Computed values

Nb6InGa [Pm-3] by SCAN (remark: doubtful: it includes the strain energy of another functional's geometry) -> mixing enthalpy with respect to Pm-3n Nb3In and Pm-3n Nb3Ga 8.484 meV atom⁻¹